Computed values

Task: estimate the DD-PBE0 on HSE06 geometries result for Li on Zn's site next to N on O's site in InGaZnO4 [P2/m] (Ga and Zn ordered in rows, charge +1, spin 1/2, on the O site with 2 Ga and 2 Zn at a mean 2.03 Å, about C1 symmetry, nucleus: Li with 4 O at 1.85 to 2.05 Å, part of the defect, 3.1 Å from the atom with the most spin) (remark: this charge is never the stable one).
Answer: a_iso(⁷Li) -0.07 MHz, anisotropic ⁷Li hyperfine constant b (A∥ = a + 2b) 0.65 MHz, quadrupole coupling constant χ(⁷Li) -0.11 MHz and ∫(ρ↑ − ρ↓) dV over the atom's Voronoi cell 0.000 electrons